First-principles data

Calculations on triclinic C₁₆H₁₇IO₃ (P1̄) with r2SCAN + spin-orbit coupling yield a hole-band spin splitting of 0.00 meV, a linear spin-splitting coefficient for holes of 0.00 eV Å, a spin-orbit-induced spin splitting in the conduction band of 0.00 meV and a SOC-induced spin-splitting parameter α (conduction band) of 0.00 eV Å.
Calculations on In4Se5S (C2/m) with r2SCAN+rVV10 yield an interband ε_2 at 3 eV of 9.1 and an interband ε_2 at 5 eV of 9.6.
Calculations on monoclinic Ca₆As₃P (P2₁/c) with HSE06 hybrid DFT yield a calculated E_g^dir of 1.73 eV and a bandgap calculated with spin–orbit coupling (SOC) of 1.71 eV.
Calculations on tetragonal Co₂RhPt (P4/mmm) with r2SCAN meta-GGA yield a formation energy of -0.07 eV per atom.